[r²SCAN] In2Ga2PAs3 (R3m), +3% biaxial strain in the (10-10) plane, other dimensions held (remark: without LO-TO splitting): highest optical phonon frequency at Γ = 305 1/cm
[HSE] MnP2 (P6/mmm) (remark: not the ground state): E_f = 0.4 eV per atom
[HSE12] MgZnSSe (Pmm2): theoretical direct band gap = 3.515 eV
[GGA-PBEsol] CdSn2ZnTe4 (No. 12): E_f = -0.2 eV per atom
[HSE] Ni4ZnAl3 (No. 123) (remark: doubtful: it includes the strain energy of another functional's geometry): E_f = -0.6 eV per atom
[GGA-PBEsol] Y2CoRu3P4 (No. 21), biaxial ε_∥ = -1%, (001) plane (remark: without LO-TO splitting): highest optical phonon frequency at Γ = 442 1/cm
[HISS] Mg2ScSn (No. 123), P = 4 GPa: theoretical band gap = 0.0 eV
[HSE] AgNbMoAl (No. 99): E_f = 0.1 eV per atom
[r²SCAN] BaSn2 (No. 62): density = 5.563 g/cm³, average nearest-neighbour interatomic distance = 3.168 Å, a-axis lattice constant = 9.791 Å, unit-cell parameter b = 7.320 Å, c-axis lattice parameter = 12.49 Å, avg. NN distance at the Sn site (3 neighbors) = 2.948 Å
[rSCAN] Ti2SiO6 (No. 5) (remark: doubtful: it includes the strain energy of another functional's geometry): ΔH_mix relative to SiO2 (P3221) and TiO2 (P3221) = 8.017 meV/atom
[r²SCAN] Zn4SSe3 (No. 215), P = 6 GPa: mean phonon thermal conductivity κ_ph at a temperature of 300 K = 17.24 W/m-K, mean phonon thermal conductivity κ_ph at 300 K, excluding phonon-isotope scattering = 18.13 W/m-K
[r²SCAN] ZrAu5P (No. 123): cell volume per atom = 19 Å^3/atom
[r²SCAN] Al5P2As2Sb (No. 119): density = 3.372 g/cm³, average nearest-neighbour interatomic distance = 2.447 Å, a-axis lattice constant = 4.030 Å, avg. NN distance at the Al site (4 neighbors) = 2.467 Å
[PET-OMAD-S (machine-learned potential)] VSi2 (No. 63) (remark: doubtful: it relaxed to a cell whose proportions differ from the given one's by over 8%; without LO-TO splitting): highest optical phonon frequency at Γ = 452 1/cm
[LDA] Hg3ZnSTe3 (R3m): incompressibility = 51 GPa
[PBEsol+SOC] Mg3Zr4Al (No. 123): density of states within about 0.2 eV of the Fermi energy = 0.786 states/eV per atom